DFT results

Calculations on an O atom (bonded to 2 In, 1 Ga and 1 Zn; 3.93 Å from the defect) at an O vacancy holding one H (charge +1; as H on metal; the missing O was bonded to 1 In, 1 Ga and 2 Zn; nearest metals In at 2.0 Å, Zn at 2.1 Å, Zn at 2.3 Å, Ga at 2.5 Å and In at 3.6 Å) in In-Ga-Zn oxide (amorphous, 3:2:1 metal atomic ratio) with HSE06 on r2SCAN geometries (remark: such values missed their lab check; a learned potential made the glass; includes a lasting rearrangement of the glass) yield a C_Q (e²qQ/h) of ¹⁷O of -2.90 MHz.